Computed values

Crystal	Method	Remark	Result
the reaction MoF2* → MoF* + F* on Si-terminated hexagonal MoSi2(10-11)	rev-vdW-DF2	the saddle has no imaginary mode on a rigid slab; the surface itself rearranges; the saddle is mainly another motion than the bond's breaking	r(Mo···F) of the scissile bond in the transition structure 3.37 Å; q_ads(TS), net Bader charge -0.72 e; change in forward activation energy on including zero-point energy -0.01 eV
dissociation of adsorbed MoF₆ into adsorbed MoF₅ and F on Mo(111)	rev-vdW-DF2	the saddle is mainly another motion than the bond's breaking	r(Mo···F) of the scissile bond in the transition structure 2.20 Å; rigid-slab imaginary frequency at the first-order saddle point, given as a positive number 41 cm-1; q_ads(TS), net Bader charge -1.78 e; change in forward activation energy on including zero-point energy 0.01 eV
the reaction Mo(HF)NF4* → MoNF4* + HF* on Mo/N-terminated β-Mo2N(001)	rev-vdW-DF2	-	r(Mo···F) of the scissile bond in the transition structure 3.12 Å; rigid-slab imaginary frequency at the first-order saddle point, given as a positive number 27 cm-1; q_ads(TS), net Bader charge -2.22 e; change in forward activation energy on including zero-point energy -0.01 eV
conversion of adsorbed MoF₅ and adsorbed SiH₃ into adsorbed MoF₄ and adsorbed SiH₃F on Si-terminated Mo₃Si(110)	rev-vdW-DF2	-	r(Mo···F) of the scissile bond in the transition structure 2.70 Å; F–Si distance in the transition state, forming bond 2.06 Å; rigid-slab imaginary frequency at the first-order saddle point, given as a positive number 231 cm-1; q_ads(TS), net Bader charge -2.26 e; change in forward activation energy on including zero-point energy 0.00 eV
cleavage of fluorine from surface-bound MoF₃, with MoF₂ and F both staying adsorbed, on Mo₅Si₃(110) terminated by silicon	rev-vdW-DF2	-	r(Mo···F) of the scissile bond in the transition structure 2.38 Å; rigid-slab imaginary frequency at the first-order saddle point, given as a positive number 161 cm-1; q_ads(TS), net Bader charge -0.82 e; change in forward activation energy on including zero-point energy -0.02 eV